Computed values

Calculations on ordered YTe0.2Se0.8 [C2/m] with r2SCAN yield an incompressibility of 78 GPa. Calculations on Ir6Pa2B [Fm-3m] with r²SCAN+rVV10 yield an incompressibility of 280 GPa. Calculations on ZrSbH [P-6m2] with r2SCAN yield an incompressibility of 113 GPa. Calculations on Al2ZrSi [I-4m2] with r2SCAN yield an incompressibility of 117 GPa. Calculations on NiSr4 [Cmcm] with r²SCAN+rVV10 yield an incompressibility of 16 GPa. Calculations on ordered Ta0.5Nb0.5O2 [C2/m] with r2SCAN yield an incompressibility of 188 GPa. With r²SCAN+rVV10, we obtain for Ag2SrGeTe4 [I222] an incompressibility of 34 GPa. Calculations on Zn2SiS4 [I-4] with r²SCAN+rVV10 yield an incompressibility of 57 GPa. With r2SCAN, we obtain for CuCo2Y2 [Immm] an incompressibility of 92 GPa. Calculations on MnP-type MoAs [Pnma] with r2SCAN yield an incompressibility of 179 GPa. With r²SCAN+rVV10, we obtain for AlBe2AgTe4 [I-4] an incompressibility of 56 GPa. With r2SCAN, we obtain for CrB-type vanadium monoboride an incompressibility of 288 GPa.